Simulation summary

DFT (PBE) run on SiGe (C2/m), neutral Ge-on-Si antisite (site 1 of 3), 36-atom cell finished: average displacement of first-nearest-neighbor atoms away from the defect site = 0.043 Å, maximum displacement of a host atom from its unrelaxed position = 0.046 Å
DFT (PBE) run on monoclinic SrMn₂O₄ (C2/c), neutral oxygen monovacancy (V(O)) (site 2 of 2), 28-atom simulation cell finished: average displacement of first-nearest-neighbor atoms away from the defect site = -0.050 Å, maximum displacement of a host atom from its unrelaxed position = 0.521 Å
DFT (PBEsol) run on fluorite-type CoSi₂ (Fm3̄m), neutral cobalt-on-silicon antisite (Co(Si)), 24-atom simulation cell finished: average displacement of first-nearest-neighbor atoms away from the defect site = -0.016 Å, maximum displacement of a host atom from its unrelaxed position = 0.016 Å
DFT (PBEsol) run on MgS (P63mc), neutral Mg vacancy (site 1 of 4), 48-atom cell finished: average displacement of first-nearest-neighbor atoms away from the defect site = 0.028 Å, maximum displacement of a host atom from its unrelaxed position = 0.077 Å
r2SCAN meta-GGA run on orthorhombic NbV₃O₈ (Cmmm), neutral oxygen monovacancy (v(O)) (site 2 of 3), 24-atom simulation cell finished: average displacement of first-nearest-neighbor atoms away from the defect site = 0.247 Å, maximum displacement of a host atom from its unrelaxed position = 0.310 Å
DFT (PBE) run on rhombohedral MnO (R3̄m), neutral oxygen monovacancy (V(O)), 28-atom simulation cell finished: average displacement of first-nearest-neighbor atoms away from the defect site = -0.098 Å, maximum displacement of a host atom from its unrelaxed position = 0.099 Å
r2SCAN meta-GGA run on O3-type NaCrS₂, neutral sulfur monovacancy (V(S)), 28-atom simulation cell finished: average displacement of first-nearest-neighbor atoms away from the defect site = 0.034 Å, maximum displacement of a host atom from its unrelaxed position = 0.042 Å
DFT-LDA run on tetragonal ordered Mg₀.₂₅Cd₀.₂₅Hg₀.₂₅Zn₀.₂₅Te (I4̄), neutral zinc-on-magnesium antisite (Zn(Mg)), 32-atom simulation cell finished: average displacement of first-nearest-neighbor atoms away from the defect site = -0.122 Å, maximum displacement of a host atom from its unrelaxed position = 0.123 Å
DFT (PBEsol) run on orthorhombic MnFe₃F₈ (Cmmm), neutral fluorine monovacancy (V(F)) (site 1 of 3), 24-atom simulation cell (remark: not the ground state) finished: average displacement of first-nearest-neighbor atoms away from the defect site = -0.398 Å, maximum displacement of a host atom from its unrelaxed position = 0.465 Å
PBE+D3(BJ) run on trigonal ordered InSe₀.₅S₀.₅ (P3̄m1), neutral selenium monovacancy (V(Se)), 32-atom simulation cell finished: average displacement of first-nearest-neighbor atoms away from the defect site = -0.270 Å, maximum displacement of a host atom from its unrelaxed position = 0.276 Å
PBE+D3(BJ) run on triclinic ordered In₀.₂₅Ga₀.₇₅Te₀.₂₅Se₀.₇₅ (P1), neutral selenium-on-tellurium antisite (Se(Te)) (site 1 of 2), 32-atom simulation cell finished: average displacement of first-nearest-neighbor atoms away from the defect site = -0.057 Å, maximum displacement of a host atom from its unrelaxed position = 0.075 Å
DFT-LDA run on α-Si₃N₄, neutral nitrogen monovacancy (V(N)) (site 3 of 4), 28-atom simulation cell finished: average displacement of first-nearest-neighbor atoms away from the defect site = -0.081 Å, maximum displacement of a host atom from its unrelaxed position = 0.229 Å
DFT (PBEsol) run on AuCuSn2 (P-6m2), neutral Au-on-Sn antisite (next to 3 Au and 3 Cu), 32-atom cell finished: average displacement of first-nearest-neighbor atoms away from the defect site = -0.017 Å, maximum displacement of a host atom from its unrelaxed position = 0.068 Å
DFT (PBEsol) run on trigonal Pb₃S₂Se (P3̄m1), neutral lead monovacancy (V(Pb)) (next to 3 S and 3 Se), 24-atom simulation cell finished: average displacement of first-nearest-neighbor atoms away from the defect site = 0.079 Å, maximum displacement of a host atom from its unrelaxed position = 0.134 Å
r2SCAN meta-GGA run on orthorhombic MgCuAl₂ (Cmcm), neutral copper monovacancy (V(Cu)), 32-atom simulation cell finished: average displacement of first-nearest-neighbor atoms away from the defect site = -0.024 Å, maximum displacement of a host atom from its unrelaxed position = 0.108 Å
PBE+D3(BJ) run on orthorhombic BiSeBr (Pnma), neutral bismuth monovacancy (V(Bi)), 24-atom simulation cell finished: average displacement of first-nearest-neighbor atoms away from the defect site = -0.348 Å, maximum displacement of a host atom from its unrelaxed position = 1.898 Å